DFT results

1. SiGe (F-43m) at a substitutional In doping level of 8.7×10²⁰ cm⁻³ (Si-site dopant fraction x = 3.7%), chemically ordered alloy, periodic neutral impurities, r2SCAN lattice of the undoped host, spin-orbit coupling neglected: HSE06 on r²SCAN geometries (remark: not checked against measurements; the Fermi level is uncertain) E_VBM − E_F 0.331 eV, ε_c − ε_F 1.193 eV